Crystal & Space group & Theory & Result & experiment \\
\hline
TcFe$_{5}$Al$_{4}$ & P4/mmm, no. 123 & r²SCAN & crystallographic density D$_{x}$ 6.33 g/cm3; energy above the convex hull of competing phases 127 meV/atom; cohesive energy (E$_{coh}$) 4.57 eV/atom; electronic DOS g(E$_{F}$) 0.58 per eV per atom & - \\
BiIrO4 & P21/c & r²SCAN & crystallographic density D$_{x}$ 10.18 g/cm3; energy above the convex hull of competing phases 29 meV/atom; cohesive energy (E$_{coh}$) 4.45 eV/atom; electronic DOS g(E$_{F}$) 0.43 per eV per atom & - \\
BeSO4 & I-4 & r2SCAN+rVV10 & crystallographic density D$_{x}$ 2.59 g/cm3; energy above the convex hull of competing phases -174 meV/atom; cohesive energy (E$_{coh}$) 5.05 eV/atom & density 2.443 g/cm³ (tetragonal, 298 K) \\
Pr$_{12}$Ni$_{6}$Ge & Im-3, no. 204 & r²SCAN & crystallographic density D$_{x}$ 6.90 g/cm3; energy above the convex hull of competing phases 28 meV/atom; electronic DOS g(E$_{F}$) 1.00 per eV per atom & - \\
Pd$_{5}$CdS & P4/mmm, no. 123 & r²SCAN & crystallographic density D$_{x}$ 10.25 g/cm3; energy above the convex hull of competing phases -15 meV/atom; cohesive energy (E$_{coh}$) 3.84 eV/atom; electronic DOS g(E$_{F}$) 0.34 per eV per atom & - \\
Ca6Sn2NF & Fm-3m & r²SCAN & crystallographic density D$_{x}$ 3.63 g/cm3; energy above the convex hull of competing phases -46 meV/atom; cohesive energy (E$_{coh}$) 3.91 eV/atom & - \\
beta-PbO & Pbcm & optB86b-vdW & crystallographic density D$_{x}$ 9.49 g/cm3; energy above the convex hull of competing phases -190 meV/atom & density 9640 kg/m³ (yellow, 298 K) \\
Ti$_{2}$NbBi & P4/mmm, no. 123 & r²SCAN & crystallographic density D$_{x}$ 8.72 g/cm3; energy above the convex hull of competing phases 19 meV/atom; cohesive energy (E$_{coh}$) 4.69 eV/atom; electronic DOS g(E$_{F}$) 0.74 per eV per atom & - \\